Computed values

- In-Ga-O in the amorphous phase (In:Ga at. ratio 1:1), Ga atom (neighbours O at 1.82, 1.82 and 1.97 Å; H at 1.54 Å; nearest metal Ga at 2.91 Å; 1.54 Å from the defect) at an O vacancy holding two H (charge 0; as two H on metals; the missing O was bonded to 1 In and 2 Ga; nearest metals Ga at 1.9 Å, Ga at 2.0 Å, In at 2.2 Å, In at 3.5 Å and Ga at 3.7 Å): r2SCAN (remark: not checked against measurements; a learned potential made the glass; with the core hole its sign may differ) initial-state Ga 1s binding energy relative to the average for gallium in the defect-free film 0.14 eV, defect-induced initial-state shift in the Ga 1s binding energy of the same atom -0.10 eV
- Ia-3 In₂O₃ containing 1.9×10²¹ Ga atoms/cm³ in place of 6.25% of the In atoms, ordered neutral dopants, site CN = 6 (O neighbors), undoped-host lattice (r2SCAN), site sym. -3, w/o SOC: HSE06 on r2SCAN geometries (remark: not checked against measurements; another form is close in energy, and other methods may prefer it) free-carrier-to-dopant ratio n_free/N_dop (carriers in host bands) 0.00, theoretical eigenvalue gap between occupied and empty bands of the doped system on the k-mesh used 2.525 eV
- bare Mo(110), C atom (in CH3; bonded to 3 H, and to 3 Mo of the surface; one of 2 alike) of reacted GaMe3 (split into CH3Ga (on Mo) and 2 × CH3 (on Mo)), coverage 0.89 per nm²: RPBE ΔSCF on r2SCAN+rVV10 geometries (remark: its lab check passed, but had no case like this; other products may be lower) C 1s core-level binding energy (CLBE, Fermi-level reference, aligned to one measured peak) 284.18 eV
- amorphous InGaZnO4 with 6.9 OH per nm², band of the bend of OH bonded to Ga and In (the 2nd highest in wavenumber of 3 such; one mode per cell), 1.2 nm² cell: PBEsol (remark: not checked against measurements; one small patch, and a learned potential made the glass; rough, from few k-points) infrared intensity per cell, sum of the two in-plane polarizations 130 km/mol
- the reaction SiClF2* → SiF2* + Cl* on Si/Ti-terminated C54-TiSi2(131) (axes a < b < c): harmonic transition-state theory on r2SCAN+rVV10//rev-vdW-DF2 (remark: the same calculation in rev-vdW-DF2 missed its lab check on barriers) log10 k_fwd (s⁻¹) at 200 °C 12.2, log10 k_fwd (s⁻¹) at 300 °C 12.2, log10 k_fwd (s⁻¹) at 400 °C 12.2, log10 of the reverse rate constant in s⁻¹ at 300 °C, per site at unit coverages 7.3
- aluminum nitride (AlN), B substituting for Al (B_Al), lowest-energy structure taken separately for each charge: HSE06 (remark: not checked against measurements) Ω_rel at q = 0 -10.3 Å^3, formation energy sensitivity to equibiaxial tensile strain in the (001) plane for the defect with charge 0, ∂E_form/∂ε 209 meV/%, slope of defect formation energy vs. axial tensile strain, uniaxial stress in the [100] direction, q = 0 74 meV/%
- α-cristobalite SiO₂(101) with a single-silanol density of 4.9 nm⁻², band of the Si-O stretch of OH bonded to Si (mixed with the motion of the slab's own bonds; the higher in wavenumber of 2 such; one mode per cell) at the reacting site after the step O-H* + SiMe2(NMe2)2 → O-SiMe2(NMe2)* + HNMe2, 1.6 nm² surface cell: r2SCAN+rVV10 (remark: not checked against measurements; the product may have lower forms) out-of-plane IR intensity per cell 79 km/mol
- gas-phase ion-pair formation e⁻ + BCl2(Me-amd) → BCl2⁺ + Me-amd⁻ + e⁻, Me-amd: N,N'-dimethylacetamidinato: B2GP-PLYP-D3(BJ)//ωB97X-D3(BJ) (remark: not checked against measurements) 0 K thermochemical limit for the reaction 10.93 eV
- gaseous WH2F4⁺, doublet, rearranged, cation of: tetrafluorodihydridotungsten: ωB97X-D3(BJ) zero-point energy 0.666 eV, lowest harmonic vibrational frequency 104 cm-1, highest harmonic vibrational frequency 4127 cm-1
- rupture of the Si–Si bond in SiH₂(SiH₃)-SiH₃ (a cluster representing silicon) by hydrolysis in aqueous medium with HF as promoter, adduct-free direct pathway, 1 M etchant, 3 added explicit waters: LC-ωPBE-D3(BJ)/SMD//B3LYP-D4 (remark: this method missed its lab check) Gibbs free energy of activation ΔG‡ at 25 °C for the greatest climb from the reactants or any previously reached minimum 150.5 kJ mol⁻¹, common logarithm of the transition-state theory (TST) rate per bond per second in 1 molar etchant at 25 °C -13.6
- hydrolytic cleavage of the silicon–germanium bond of the SiGe model compound SiH₃-GeH₃ by H2O in an aqueous medium, microsolvated by 3 additional waters, in pure water, direct adduct-free channel: DLPNO-CCSD(T)/CBS//B3LYP-D4 plus ωB97M-V/SMD solvation (remark: this method missed its lab check; the change with temperature is unreliable; ωB97M-V's barriers for Ge and SiGe are far above those from measured etch rates) log10 of the pseudo-first-order Eyring rate constant per bond in s⁻¹ at 80 °C in pure water -6.3, log10 of the pseudo-first-order Eyring rate constant per bond in s⁻¹ at 160 °C in pure water -4.1
- Pd adatom on free-standing monolayer h-BN: r2SCAN+rVV10+SOC (remark: the conduction band edge is a weakly bound state; its spin or shape changed in this method; such values missed their lab check) trap depth Ec − Et (0/+1) 5.29 eV, trap depth Ec − Et (-1/0) 0.82 eV